r²SCAN run on Ga0.8Ho0.2O1.5 on top of GaN (remark: a learned potential made the glass) finished: density ρ of the insulating film = 5.713 g/cc, gate dielectric optical permittivity ε_opt = 3.417
r²SCAN+rVV10 run on Fm-3m La(111) grown on Pmn21 Cu2CdGeS4(010) (remark: this method failed a lab check: work of separation) finished: work of separation per unit area = 2.88 J/m^2
r²SCAN+rVV10 with HSE06 band edges run on P6/mmm YbSi2(11-20) on I-4 BPO4(100) (remark: this method failed a lab check: a barrier's change between two metals on one substrate) finished: n-type SBH = 1.13 eV, p-type SBH = 8.51 eV
r²SCAN+rVV10 run on P6/mmm TaB2(0001) grown on R-3 ZnSnF6(01-12) (remark: this method failed a lab check: work of separation) finished: work of separation per unit area = 2.42 J/m^2
HSE06 + SOC run on Al0.375Ga0.625As0.25Sb0.75/In0.25Al0.75As0.25Sb0.75 on InAs(001) finished: valence band discontinuity ΔEv (positive if higher in the first layer) = 0.163 eV, calculated band gap of the second layer = 1.460 eV
r²SCAN+rVV10 run on P63/mmc AuSn(10-11) on P-4m2 AlGaAs2(100) [zincblende (110)] finished: minimum interfacial distance = 2.47 Å, potential step due to the interface dipole = -0.11 eV
r²SCAN with HSE06 band edges run on LaPd3 on InP(001) (remark: this method failed its lab check) finished: n-type SBH = 0.24 eV, p-type SBH = 1.10 eV
r²SCAN+rVV10 with HSE06 band edges run on P-4m2 AlGaAs2(100) [zincblende (110)]/Pm-3m BaZrO3(100) junction finished: valence band discontinuity ΔEv (positive if higher in the film) = 2.87 eV, conduction band discontinuity ΔEc (positive if higher in the film) = -0.06 eV
r²SCAN+rVV10 run on Pm-3m YPd3(110) grown on Fd-3m Gd2Ti2O7(110) (remark: this method failed a lab check: work of separation) finished: work of separation per unit area = 1.24 J/m^2
r²SCAN+rVV10 run on Pnma LaScO3(100) grown on P-6m2 WC(10-10) (remark: this method missed its lab check) finished: out-of-plane high-frequency dielectric constant of the film = 4.65
r²SCAN run on crystalline AlRe–Al2O3 interface (remark: a learned potential made the glass; this method failed its lab check) finished: effective workfunction Φ_eff = 4.371 eV
r²SCAN with HSE06 band edges run on interface between WSi2 and Si(110), with Sb segregated at the interface (remark: this method failed its lab check) finished: n-type SBH = 0.34 eV, p-type SBH = 0.78 eV
r²SCAN+rVV10 run on Fm-3m TbAs(100) grown on P42/mnm ZnF2(100) finished: minimum interfacial distance = 2.15 Å, potential step due to the interface dipole = -1.25 eV
r²SCAN with HSE06 band edges run on crystalline Nb3Ni–HfSiO4 interface, with 7 O/nm² at the interface (remark: a learned potential made the glass; doubtful) finished: p-type SBH = 4.385 eV
r²SCAN+rVV10 run on P42/mnm TaO2(100) grown on I4/mmm BaO2(001) finished: minimum interfacial distance = 2.59 Å, potential step due to the interface dipole = 0.05 eV
r²SCAN+rVV10 run on Cmcm YGe(010) grown on P6/mmm NbB2(10-11) finished: work of separation per unit area = 2.71 J/m^2, minimum interfacial distance = 2.28 Å, work function difference (film minus the substrate) = -0.04 eV
r²SCAN run on ReTc on amorphous HfO2 (remark: a learned potential made the glass; this method failed a lab check: effective work function on HfO₂) finished: effective workfunction Φ_eff = 4.069 eV
r²SCAN run on Pb3Nb–HfO2 interface (remark: a learned potential made the glass) finished: Φm of the separated electrode = 3.941 eV, unrelaxed Wad = 0.370 J/m^2
r²SCAN run on interface between Nb3Ge and InGaAs2(110) finished: interface energy per unit area = 0.67 J/m^2
r²SCAN+rVV10 run on P63/mmc AuSn(10-10) grown on Fm-3m LaP(100) finished: minimum interfacial distance = 2.51 Å, potential step due to the interface dipole = 0.90 eV
r²SCAN with HSE06 band edges run on VPd2 on 3C-SiC(001) (remark: this method failed its lab check) finished: n-type SBH = 0.53 eV, p-type SBH = 1.69 eV
r²SCAN+rVV10 with HSE06 band edges run on interface between Pb(111) and rock salt-type MgO(001) finished: n-type SBH = 3.66 eV
r²SCAN+rVV10 run on P-3m1 Sb2Te(0001) on I4/mcm Fe2B(001) finished: work of separation per unit area = 1.86 J/m^2, minimum interfacial distance = 2.60 Å, work function difference (film minus the substrate) = -0.54 eV
r²SCAN+rVV10 run on Fm-3m LaTe(100) grown on P63/mmc InGaO3(10-12) (remark: this method failed a lab check: work of separation) finished: work of separation per unit area = 2.39 J/m^2